Computed values

At the DD-r2SCAN level, a Si monovacancy paired with a H interstitial (V_Si–H_i) in 4H-CSi (hexagonal Si site, spin moment 2 μB in charge state -1 and 1 μB in charge state -2, metastable in charge state -2) (remark: the spin is unsure; such values missed their lab check) shows a relaxation energy in charge state -1, from the equilibrium geometry of charge state -2 of 0.35 eV, a Huang–Rhys factor S for relaxation in charge state -1 from the geometry of charge state -2 of 6.1, an accepting-mode phonon energy ħΩ for charge state -1, along the -1/-2 configuration coordinate of 49 meV, a relaxation energy in charge state -2, from the equilibrium geometry of charge state -1 of 0.41 eV, a Huang–Rhys factor S for relaxation in charge state -2 from the geometry of charge state -1 of 5.9 and an accepting-mode phonon energy ħΩ for charge state -2, along the -1/-2 configuration coordinate of 62 meV.

At the r2SCAN meta-GGA level, a free-standing 1.3 nm thick (110) film of intermetallic Al3Sc (space group Pm-3m, cubic) (9 atomic layers, Al-terminated on both sides, ordered F adlayer of 4.2 atoms/nm² on the top surface) shows a relaxed interlayer distance between layers 1 and 2 from the top of 1.376 Å, a relaxed interlayer distance between layers 2 and 3 from the top of 1.478 Å and a relaxed interlayer distance between layers 3 and 4 from the top of 1.445 Å.

According to PBE0-D3(BJ) on r2SCAN+rVV10 geometries, the reaction Si-O + CH3OH → Si-OCH3 + H-O of one molecule with one Si-O bond in amorphous Si2N2O (at one 1.64 Å bond picked as typical, with the attacked Si bonded to 1 O and 3 N, and the leaving O to 2 Si at an angle of 114° to the bond) (remark: a learned potential made the glass; the attacked bond doesn't fully break) has a calculated supercell band gap at Γ in the product state of 5.08 eV.

According to r2SCAN meta-GGA, P replacing Ge (P_Ge) in quartz-type GeO2 (charge +1, C2 symmetry, local vibrational mode: the 5th highest of 9, in a phonon gap) has a fraction of the mode's kinetic energy localized on the defect's P atom of 0.27, a kinetic energy distribution (KED) fraction for the most strongly contributing of 4 O atoms located 1.54 Å from the defect P of 0.20, a kinetic energy distribution (KED) fraction for the 2nd most contributing of 4 O atoms located 1.54 Å from the defect P of 0.19, a fraction of the mode's kinetic energy on an O atom 1.54 Å from the defect's P (3rd largest fraction among 4 such atoms) of 0.13, a fraction of the mode's kinetic energy on one O atom 1.54 Å from the defect P (4th largest among 4 such O atoms) of 0.09 and a kinetic energy fraction of the mode localized on a Ge atom near the defect of 0.02.

According to PBEsol ΔSCF on r2SCAN+rVV10 geometries, a C atom (in C3H9OSi; bonded to 2 H, O and C) of the adsorbed product of the step O-H* + SiHMe(OEt)2 → O-SiHMe(OEt)* + EtOH on amorphous SiO2 with 4.1 OH per nm² (coverage 0.69 per nm²) (remark: its lab check passed, but had no case like this; one small patch, and a learned potential made the glass; the surface is metastable, as it has a lower form; the product may have lower forms) has a C 1s core ionization energy (relative to the vacuum level of the surface with no adsorbate, calibrated using one experimental peak) of 292.07 eV.

At the rev-vdW-DF2 level, Ni(100) (FM state) with In on one Ni site 5.2 Å deep shows a height of the indium atom over the uppermost atoms of the pristine surface of -5.13 Å, an off-center displacement of In of 0.07 Å, a minimum In–Ni interatomic distance of 2.53 Å, a partial charge on In from Bader analysis of 0.50 e, a change in the slab's total magnetization of -2.2 μ_B and a largest shift in a host atom's position of 0.16 Å.

At the PBEsol on r2SCAN geometries level, interstitial V in amorphous Cu50Ta50 (largest-void insertion with ionic relaxation, mean of the per-site values) (remark: the same calculation in r2SCAN missed its lab check; a learned potential made the glass; single hops understate the barrier to diffusion) shows an energy barrier of the most facile single hop of 1.07 eV.

At the binary-encounter-Bethe (BEB) theory on G0W0 levels//ωB97X-D3(BJ) level, gaseous Te(OEt)2 (name: diethoxotellurium) (remark: not checked against measurements) shows a total electron ionization cross section at 10 eV of 0.568 Å², a total electron ionization cross section at 12 eV of 1.43 Å², a total electron ionization cross section at 15 eV of 3.53 Å², a total electron ionization cross section at 20 eV of 7.95 Å², a total electron ionization cross section at 30 eV of 14.3 Å² and a total electron ionization cross section at 50 eV of 19.5 Å².

According to r2SCAN meta-GGA, Al_Mo at the coincidence interface of tetragonal MoSi2(110) with 3C-SiC(111) terminated by Si (solute in place of Mo, 3.4 Å away from the interface plane, areal density one solute per 0.71 nm², 4:9 cell matching, rotation angle 0.1°, SiC in-plane strains of -2% and -2.3%) (remark: not checked against measurements; an idealized interface, with no sites tried inside the SiC) has an energy change on moving the solute from a substitutional site in bulk MoSi2 to the segregation site of -1.02 eV.

According to DD-PBE0, amorphous InGaZnO4 (quenching rate = 270 K/ps) with one O atom replaced by F (O site coordinated by one Ga (1.87 Å), two Zn (2.03, 2.05 Å) and one In (2.26 Å) in the pristine host) (remark: a learned potential made the glass; not checked against measurements; one site in one model; may include the glass's own relaxation; includes a lasting rearrangement of the glass) has a Fermi level, counted upwards from the conduction band minimum, at which the ion takes two electrons and parts into a neutral O vacancy and a distant ion (charge +1) of 0.21 eV.

At the TASK level, O interstitial near the amorphous Al2O3/amorphous SiO2 interface (amorphous Al2O3 layer, 0.9 Å away from interface 2, bonded to 4 aluminum atom(s) when the charge is +2 and 4 when it is -2) (remark: one site in one model; one charge is only metastable; the glass itself may hold the carrier; the defect moves or rebonds away from this site; an unsure charge correction; the same calculation in HSE06 missed its lab check) shows a (+2/0) charge transition level above the VBM of amorphous Al2O3 of -0.80 eV.

At the LAK with a full core hole on r2SCAN geometries level, an O atom (neighbours Ga at 1.80 Å (which has 4 O), Ga at 1.91 Å (6 O), Ga at 1.94 Å (6 O)) in amorphous InGaO_x (In/Ga = 1/5) (pristine, quenched model 2, 1 eV broadening, energies calibrated against the measured ZnO peak) (remark: not checked against measurements; a learned potential made the glass) shows a X-ray absorption cross-section σ at O K-edge peak 1 of 2 of 1.02 Mb and a X-ray absorption cross-section σ at the 2nd of 2 O K-edge peaks of 1.10 Mb.

At the r2SCAN+rVV10 level, the band of the C-C stretch of CH2 bonded to C and Ir (one mode per cell) at the reacting site after the step Ru(EtCp)2 → C14H17Ru* + H* (Ru(EtCp)2 dissociates at a C-H bond of an ethyl's CH3) on Ir(111) with 0.25 ML of O in fcc hollows, (2×2) (1.0 nm² supercell) (remark: such values missed their lab check in r2SCAN+rVV10; the product may have lower forms) shows a harmonic frequency ω of 1005 cm-1.

According to DD-RSH-CAM, vanadium replacing Y in rhombohedral FOY (space group R-3m, rhombohedral) has a V–O nearest-neighbour bond length for charge -4 of 2.08 Å and an off-center displacement of V (charge state -4) of 0.89 Å.

According to PBE0-D3(BJ)/SMD//B3LYP-D4, the aqueous cleavage of the Si-N bond of Si(NHSiH3)2(OH)-NHSiH3 (a cluster model of silicon nitride) by H2O2 (keeping its O-O bond) (3 further explicit waters, etchant at 1 mol/L, associative path) (remark: this method missed its lab check; the change with temperature is unreliable; ωB97M-V's Si-N barriers are far below those from measured etch rates) has a log₁₀(k_TST/s⁻¹) per bond (80 °C, [etchant] = 1 M) of -2.6.

At the harmonic transition-state theory on RPBE//rev-vdW-DF2 level, the (CH3)3CNH2* → CH3C(CH2)(CH3)NH2* + H* step on the (0001) facet of Ru precovered with 2.9 TMM per nm² (1.02 nm² cell, tmm: trimethylenemethane) (remark: may be too fast, as any rise to the separated fragments isn't counted) shows a log10 of the unblocked reaction probability per gas-surface encounter at 300 °C (no blocking by the layer) of -31.2.

According to ωB97M-V/C-PCM//B3LYP-D4, the aqueous cleavage of the Si-O bond of Si(OH)3-OB(OH)3⁻ (a cluster model of borosilicate glass) by F⁻ with NH4⁺ (3 further explicit waters, etchant at 1 mol/L, its parts already together, associative path) (remark: this method missed its lab check; in ωB97M-V/SMD it lies below a neighboring minimum, so is no barrier from that side) has a relative Gibbs energy of TS2 (hydrogen transfer, 25 °C, separated reactants as zero) of 22.5 kJ/mol.

According to r2SCAN on r2SCAN+rVV10 geometries, a Cl atom (bonded to 2 Hf of the surface; Cl-surface Hf 2.54 to 2.76 Å) of reacted Si2Cl6 (split into Cl4Si2 (on O) and 2 × Cl (on Hf)) on bare monoclinic HfO2(001) (coverage 0.95 per nm²) (remark: the surface is metastable, as it has a lower form; other products may be lower) has an initial-state Bader charge of Cl (no core hole) of -0.67 e, a QTAIM charge of Cl in the presence of the core hole, including the hole's charge of 0.02 e and an increase in the adsorbate's Bader electron population with the core hole (an overestimate of the charge transfer) of 0.22.

At the r2SCAN meta-GGA level, WC (space group P-6m2) (WC-type structure, under a constant hydrostatic tension of 2 GPa, in tension along [0001], other stresses relaxed, stress and strain counted from the hydrostatic state) shows a lateral strain ε_lat normal to the plane containing the load axis and [2-1-10] at 1% longitudinal tensile strain of -0.2 %, a lateral strain ε_lat normal to the plane containing the load axis and [2-1-10] at 2.5% longitudinal tensile strain of -0.4 %, a lateral strain ε_lat normal to the plane containing the load axis and [2-1-10] at 5% longitudinal tensile strain of -0.8 %, a lateral strain ε_lat normal to the plane containing the load axis and [2-1-10] at 7.5% longitudinal tensile strain of -1.1 % and a lateral strain ε_lat normal to the plane containing the load axis and [2-1-10] at 10% longitudinal tensile strain of -1.5 %.

According to harmonic transition-state theory on RPBE//rev-vdW-DF2, the reaction Si2Cl6* → SiCl2SiCl3* + Cl* on Si-terminated tetragonal MoSi2(112) precovered with 3.0 (Cp) per nm² (1.65 nm² surface supercell) (remark: the layer rearranges into a higher form than its reference, and a lower one may exist; the search may have missed a lower arrangement of the layer; may be too fast, as any rise to the separated fragments isn't counted; the reactant is unbound in this method, so this means little) has a log10 k_fwd (s⁻¹) at 200 °C of -3.5, a log10 k_fwd (s⁻¹) at 300 °C of -0.6 and a log10 k_fwd (s⁻¹) at 400 °C of 1.4.

According to r2SCAN meta-GGA, an O atom (bonded to 2 Ga and 1 Zn; 3.20 Å from the defect) at an O vacancy (charge +2; the missing O was bonded to 2 Ga and 1 Zn; nearest metals Zn at 2.6 Å, Zn at 3.0 Å, Ga at 3.1 Å, Ga at 3.2 Å and Ga at 3.6 Å) in amorphous GaZnO_x (Ga/Zn = 2/1) (remark: such values missed their lab check; a learned potential made the glass) has a nuclear quadrupole coupling constant C_Q of ¹⁷O of 5.69 MHz and a ηQ of 0.52.

At the harmonic transition-state theory on optB88-vdW//rev-vdW-DF2 level, surface decomposition of CH3CH2C* to CH3CHC* + H* on the Al termination of Ni2Al3(10-11) (remark: the same calculation in rev-vdW-DF2 missed its lab check on barriers) shows a log10 k_fwd (s⁻¹) at 200 °C of 2.7, a log10 k_fwd (s⁻¹) at 300 °C of 4.5, a log10 k_fwd (s⁻¹) at 400 °C of 5.8 and a base-10 logarithm of the per-site reverse rate constant in s⁻¹ at 300 °C and unit coverages of 5.8.

At the r2SCAN with HSE06 band edges + a polaron self-interaction correction level, Nb replacing Ba (Nb_Ba) in tetragonal perovskite BaO3Ti (remark: the perfect host is probably unstable at 0 K) shows a ZPL for capture of a valence-band hole (initial charge state +2) of 2.44 eV, a reorganization energy for hole capture by the q = +2 defect of 0.86 eV, a mean phonon energy Eph for capture of a hole by the +2 charge state of 67 meV, a lower-bound Huang-Rhys factor for capture of a hole by the defect with charge +2 of 12.7, a classical barrier ΔEb for non-radiative hole capture in the +2 charge state of 0.73 eV and a PL FWHM (300 K, hole capture, initial charge +2) of 0.61 eV.

At the r2SCAN+rVV10 level, a Pca2_1 Hf0.5Zr0.5O2 (101) slab in vacuum (8 cation layers) (polar c axis, alternating Hf and Zr planes, 3 O adsorbed as peroxide on each surface per 37 Å² cell) (remark: not checked against measurements) shows a cation interlayer distance d_7,8, counted from the positive polar face of 1.771 Å.